DFT results

## bixbyite In2O3 (Ia-3, no. 206), O-Sn pair (O(i)–Sn(In)), in its lowest form at each charge
DFT (r2SCAN) results
remark: the pair may not be bound; one charge would lose its carrier to a band; not checked against measurements
(+2/+1) CTL above the VBM: -0.23 eV
shift per unit pressure of the (+2/+1) defect level measured from the valence band edge, E_T − E_V: -14 meV/GPa
rate of change with pressure of E_C − E_T for the (+2/+1) level: 48 meV/GPa